Cu2O(100) with a bridging OH density of 5.6 nm⁻², as a model of the native oxide on Cu, reaction Hf(MeCp)2Me(OMe) → Hf(MeCp)2(OMe)* + Me* (Hf(MeCp)2Me(OMe) = methoxo(methyl)bis(methylcyclopentadienyl)hafnium), cell footprint 1.43 nm² / r²SCAN+rVV10 / d_TS(Hf–O) of the bond formed in the reaction 2.31 Å / d_TS(C–Cu) of the bond formed in the reaction 2.12 Å / Hf–C separation at the saddle point for the bond that breaks 2.47 Å / TS imaginary frequency (lower bound) 47 cm-1
vacuum-separated Hf0.5Zr0.5O2 (011) slab containing 8 cation layers and constructed from the monoclinic structure (space group P21/c), interleaved Hf and Zr planes, each face modified by 2 replacement(s) of one O with 2 F per 38 Å² cell / r²SCAN+rVV10 (remark: not checked against measurements) / interlayer relaxation between cation layers 1 and 2 relative to the bulk (numbered from the surface, averaged over both faces) 3.0 % / interlayer relaxation between cation layers 2 and 3 relative to the bulk (numbered from the surface, averaged over both faces) -1.1 % / interlayer relaxation between cation layers 3 and 4 relative to the bulk (numbered from the surface, averaged over both faces) 2.2 % / interlayer relaxation between cation layers 4 and 5 relative to the bulk (numbered from the surface, averaged over both faces) -0.4 %
otherwise H-covered 4H-SiC(0001) with bilayer steps, reaction SiH3* → SiH2* + H* (decomposition of an adsorbed fragment; the group's H moves to a surface C atom that is two bonds from its site) at two neighbouring atoms of a step's edge (C-SiH3 and bare C), 2.62 nm² cell / RPBE//r²SCAN+rVV10 (remark: not checked against measurements) / ΔE_rxn -0.72 eV
the fcc Ir(111) / 7 atomic planes of Ti-terminated rock-salt TiN(111) / fcc Ir(111) junction, listed from the bottom up, matched at 16:13:16 surface cells, strained by up to 0.5%, each crystal's close-packed rows turned from the last one's by 14° then 14°, the two leads twinned / r²SCAN (remark: an idealized interface) / interlayer gap between the TiN and the upper Ir 2.21 Å / d_min(N-Ir) between the TiN and the top Ir 3.37 Å / d_min(Ti-Ir) between the TiN and the top Ir 2.40 Å
AlMe2Cl adsorbed on bare anatase TiO2(001), undissociated, 0.78 molecules/nm² / rev-vdW-DF2//r²SCAN+rVV10 (remark: not checked against measurements; the real surface's reconstruction is left out; at best metastable, as a reacted form is lower in r2SCAN+rVV10) / E_ad with ½ E([AlMe2Cl]2) as the gas-phase reference -1.90 eV
alpha-tellurium dioxide, point defect Zn_{Te} / r²SCAN / Bader charge of the Zn atom in charge state 0 1.41 e / Bader charge of the Zn atom in charge state -2 1.38 e
β-gallium oxide, point defect N_{i}, net charge -1, at the O lattice position having 3 Ga atoms 1.84 to 1.94 Å away / r²SCAN (remark: such values missed their lab check) / O 1s XPS binding energy shift from the pristine host (initial-state approximation, one atom 0.7 Å away from the defect center) -0.59 eV / initial-state chemical shift of the O 1s binding energy with respect to the defect-free host, averaged over 2 atoms located 2.6 Å from the center of the defect -0.64 eV / initial-state chemical shift of the O 1s binding energy with respect to the defect-free host, averaged over 2 atoms located 2.8 Å from the center of the defect -0.93 eV / O 1s XPS binding energy shift from the pristine host (initial-state approximation, one atom 2.9 Å away from the defect center) -0.43 eV / O 1s XPS binding energy shift from the pristine host (initial-state approximation, one atom 3.2 Å away from the defect center) -0.80 eV / initial-state chemical shift of the O 1s binding energy with respect to the defect-free host, averaged over 2 atoms located 3.5 Å from the center of the defect -0.20 eV
Ru(CO)5 on H-precovered Ru(0001) (7.5 H/nm²), 1.59 nm² of surface per periodic cell / optB88-vdW//rev-vdW-DF2 (remark: the same calculation in rev-vdW-DF2 missed its lab check on clean surfaces; a ligand is bound by another atom than usual; it may split as it lands) / E_ads (negative if bound) -3.70 eV
gas-phase TiFCl3 fragmenting into TiCl3 and atomic fluorine / PBE0-D3(BJ)//ωB97X-D3(BJ) (remark: not checked against measurements) / D_0 5.32 eV
SiI2N(C(CH3)(NCH3))(CH3)* → SiIN(C(CH3)(NCH3))(CH3)* + I* on the Si-terminated CoSi2(111) surface / r²SCAN+rVV10//rev-vdW-DF2 (remark: the same calculation in rev-vdW-DF2 missed its lab check) / barrier height from the adsorbed reactant to the transition state 0.15 eV
gas-phase reaction Bi(NEtMe)3 → Bi(NHMe)(NEtMe)2 + C2H4 / CCSD(T)//PBE0-D3(BJ) (remark: not checked against measurements) / Δ‡H at 298 K (one step) 250.0 kJ mol⁻¹
atomic P on the Al/Ir-terminated IrAl(110) surface, 2.0 P atoms/nm², most stable site / rev-vdW-DF2 (remark: this method missed its lab check on pure metals) / ΔE_P = E(P*) + (3/2) E(H2, gas) − E(*) − E(PH3, gas) -1.11 eV
alpha-quartz germanium dioxide (P3_121), point defect V_{Ge}, charge -1, spin 1/2, about C1 symmetry, nucleus: O with 1 Ge at 1.77 Å, with the most spin / DD-PBE0 on HSE06 geometries (remark: this charge is never the stable one) / isotropic hyperfine parameter a for ¹⁷O -42.2 MHz / oxygen-17 anisotropic hyperfine constant b, defined by A∥ = a + 2b -139 MHz / nuclear quadrupole coupling constant of ¹⁷O -14.9 MHz / integrated spin magnetization in the atom's Voronoi volume 0.968 electrons
amorphous HfO2 with 6.7 OH per nm², tetrakis(dimethylamido)molybdenum adsorbed, 1.19 nm² cell / HSE06-D3(BJ)//r²SCAN+rVV10 (remark: not checked against measurements; a structure isn't fully relaxed; one patch of a glass that a learned potential made) / energy of molecular adsorption, with negative values meaning bound -1.39 eV
an extra In atom in hydrogenated amorphous carbon (a-C:H) with 36% H, charge +1, mean over cells / r²SCAN (remark: not checked against measurements; the glass is a bond-switching model) / barrier for 10 Å migration out of its deepest site 1.74 eV
amorphous GaZnO_x (Ga/Zn = 1/2), H atom (neighbours Ga at 1.69 Å (which has 3 O), Ga at 1.76 Å (3 O); nearest O at 2.67 and 2.78 Å) at an O vacancy holding two H (charge +2; as one H on metal and a hydroxyl; the missing O was bonded to 2 Ga and 1 Zn; nearest metals Ga at 1.8 Å, Ga at 1.9 Å, Zn at 2.3 Å, Zn at 2.7 Å and Zn at 3.6 Å) / LAK on r²SCAN geometries (remark: such values missed their lab check, which had only other elements; a learned potential made the glass) / ²H QCC (C_Q) 0.071 MHz / quadrupolar asymmetry parameter η_Q 0.36
layered hexagonal (held flat) GaN with Sc on 16.7% of the cation sites, clamped to the wurtzite phase's (0001) plane at -1% biaxial strain, one quasi-random Ga40Sc8N48 cell / LDA (remark: the same calculation in HSE06 missed its lab check) / theoretical electronic band gap (counting any defect levels) 2.37 eV
gas-phase reaction GeMe3(OiPr) → GeMe2(OiPr) + Me / r²SCAN-D4//PBE0-D3(BJ) / bond strength as the dissociation enthalpy at T = 298 K 305.4 kJ mol⁻¹
β-silicon nitride (P6_3/m), V_{N}-O_{N} associate, charge -1, spin 1/2, on the N site with 3 Si at a mean 1.73 Å and the N site with 3 Si at a mean 1.74 Å, about Cs symmetry, nucleus: N with 3 Si at 1.72 to 1.74 Å, 3.77 Å from the atom with the most spin, mean of 2 alike / HSE06 / smallest-magnitude principal value of the ¹⁴N hyperfine tensor 1.58 MHz / intermediate-magnitude principal value of the ¹⁴N hyperfine tensor 1.59 MHz / largest-magnitude principal component of the nitrogen-14 hyperfine interaction 3.24 MHz / core contribution to A_iso(¹⁴N) -0.43 MHz
ZrO2 in the tetragonal P42/nmc phase with 12.5% gallium and 12.5% tantalum substitution on the cation sublattice, fully relaxed, single Zr24Ga4Ta4O64 SQS / r²SCAN+rVV10 (remark: not checked against measurements) / min(a_pc, b_pc, c_pc) 5.034 Å / intermediate pseudo-cubic cell parameter 5.038 Å / long-axis lattice parameter of the pseudocubic cell 5.235 Å
the reactant complex of the gas-phase ligand exchange WH2Cp2 + AlH3 → WH3Cp + AlH2Cp, singlet / r²SCAN-D4//ωB97X-D3(BJ) (remark: not checked against measurements; strong spin-orbit coupling is left out) / enthalpy relative to the separated reactants at 298 K -94.2 kJ mol⁻¹
bare Mo(110), C atom (in C11H13Hf; bonded to H, 2 C and Hf; one of 9 alike) of reacted HfCp2Me2 (split into C11H13Hf (on Mo) and CH3 (on Mo)), coverage 0.89 per nm² / r²SCAN on r²SCAN+rVV10 geometries (remark: other products may be lower) / Bader atomic charge q(C) in the electronic ground state -0.25 e / Bader atomic charge q(C) in the core-hole final state, hole charge counted -1.30 e / gain in QTAIM electron population of the adsorbate due to the core hole (exaggerates the charge transfer) 0.73 / full span of initial-state C 1s XPS shifts within the set of like atoms (highest − lowest) 0.23 eV
Te + Cs system (two neutral atoms in free space), lowest potential curve found, separated-atom asymptote set to zero / scalar-relativistic LDA (remark: not checked against measurements) / interatomic potential at 0.35 Å 10152.6 eV / interatomic potential at 0.4 Å 7097.7 eV / interatomic potential at 0.45 Å 5087.8 eV / interatomic potential at 0.5 Å 3745.0 eV / interatomic potential at 0.6 Å 2073.8 eV / interatomic potential at 0.7 Å 1243.5 eV
polar orthorhombic (Pca21) Hf0.5Zr0.5O2 with Ge on 3.12% of the cation sites and uncompensated vacancies on 1.56% of the O sites, stress-free, one quasi-random Zr16Hf15GeO63 cell, single domain, axis 1 the long one and 3 along the polarization as counted from fluorite / r²SCAN (remark: not checked against measurements) / elastic modulus C44 87 GPa / elastic modulus C55 81 GPa / elastic modulus C66 116 GPa
bare tungsten(110), reaction triazole → C2H3N3* (with its ring open; triazole = 1,2,4-triazole), cell footprint 1.13 nm² / r²SCAN+rVV10 (remark: this method missed its lab check on barriers) / reaction barrier from the adsorbed state 0.34 eV / transition-state energy relative to the separated reactants -2.23 eV
amorphous In-Ga-Zn oxide (In:Ga:Zn = 1:1:2), In atom (bonded to 5 O; 3.61 Å from the defect) at interstitial H (charge +1; as a hydroxyl; nearest metals Zn at 2.2 Å, Zn at 2.5 Å, Zn at 2.5 Å, In at 2.7 Å and Zn at 3.1 Å) / r²SCAN (remark: not checked against measurements; a learned potential made the glass; without the cell's charged background, about 0.2 eV higher per unit of positive charge; with the core hole its sign may differ) / initial-state In 1s core-level binding energy shift relative to the In average in the defect-free film 0.39 eV / defect-induced initial-state shift in the In 1s binding energy of the same atom 0.05 eV
a-In2O3, O atom (bonded to 3 In; 2.55 Å from the defect) at an O vacancy holding two H (charge +2; as one H on metal and a hydroxyl; the missing O was bonded to 4 In; nearest metals In at 1.9 Å, In at 2.2 Å, In at 2.3 Å, In at 2.5 Å and In at 3.7 Å) / LAK on r²SCAN geometries (remark: such values missed their lab check; a learned potential made the glass) / ¹⁷O quadrupole coupling C_Q (eQV_zz/h) 4.33 MHz
amorphous SiO2 with one OH group to six Si (modelled as Si36O75H6), reaction Si-O + HCl → Si-Cl + H-O of one molecule with one Si-O bond, at one 1.61 Å bond picked for a low product, with the attacked Si bonded to 4 O, and the leaving O to 2 Si at an angle of 141° to the bond / transition-state theory on r²SCAN+rVV10 (remark: not checked against measurements; the glass is a bond-switching model; no tunnelling or back reaction) / decadic logarithm of the kinetic prefactor in s⁻¹ with the zero-point vibrational term at 900 °C 11.6
O interstitial inside the layer of free-standing monolayer 2H-MoS2 / HSE06 (remark: the same atoms are lower as another defect; not checked against measurements) / binding energy of the free neutral atom to the sheet (positive if bound) 1.06 eV
the gas-phase dissociative ionization e⁻ + SnCl2(NH2) → SnCl2⁺ + NH2 + 2 e⁻ / CCSD(T)//ωB97X-D3(BJ) (remark: not checked against measurements) / thermochemical threshold at 0 K 11.24 eV
zero-bias junction of FE Hf0.5Zr0.5O2(001) (Pca2_1) with Ti-terminated TiN(111) on both sides, 8 cation planes thick, ordered alloy, rock-salt TiN strained to fit the film, abrupt single-domain model, polarization counted from cubic fluorite, with 1 O removed for each outermost cation at its top interface, polarized away from the top interface / PBEsol on r²SCAN+rVV10 geometries (remark: the same calculation in HSE06 missed its lab check; the film became distorted at an interface) / electron SBH at the interface on the tail side of the polarization vector 0.91 eV / electron Schottky barrier height with polarization pointing toward the interface 0.43 eV / Φ_p (P pointing away from the interface) 3.10 eV / p-type Schottky barrier with polarisation pointing towards the interface 3.58 eV
amorphous InGaZnO4 of low density (5.24 g/cm³), Ga atom (bonded to 4 O at 1.82 to 1.87 Å) (the higher in coupling of 2 such), defect-free, quenched sample 8 / r²SCAN with semicore states (remark: such values missed their lab check; a learned potential made the glass) / NQCC C_Q for Ga-71 7.9 MHz